First-principles data

r2SCAN+rVV10 gives Rb7Au3W2O8 (P-42m) a net spin moment of 0.00 μB/atom.

r2SCAN+rVV10 predicts that Ba2CaCl6 (P-62m) has a net spin moment of 0.00 μB/atom.

r2SCAN+rVV10 gives Ta2O3(C2O4)2 (C2/m) a net spin moment of 0.00 μB/atom.

r2SCAN meta-GGA gives Au8PbSi (P-42m) a net spin moment of 0.00 μB/atom.

r2SCAN meta-GGA predicts that lithium dihydrogen phosphate (Pna21) has a net spin moment of 0.00 μB/atom.

r2SCAN+rVV10 gives Li2PbSn2 (I4/mmm) a net spin moment of 0.00 μB/atom.

r2SCAN meta-GGA predicts that CrBeP4 (P2/m) has a net spin moment of 0.00 μB/atom.

r2SCAN meta-GGA gives NaLiCdO2 (I212121) a net spin moment of 0.00 μB/atom.

r2SCAN meta-GGA predicts that Nd3NbO7 (C2221) (remark: 4f moments left out) has a net spin moment of 0.00 μB/atom.

r2SCAN meta-GGA predicts that NaThMnH6 (F-43m) has a net spin moment of 0.00 μB/atom.

r2SCAN+rVV10 gives TlNb3Te3 (P63/m) a net spin moment of 0.00 μB/atom.

r2SCAN+rVV10 predicts that BiI2Br (Immm) has a net spin moment of 0.00 μB/atom.